We ran BEEF-vdW on Pb$_{3}$MgS$_{4}$ (R$\bar{3}$m) and found that its average volume per atom is 25.2 Å^3/atom.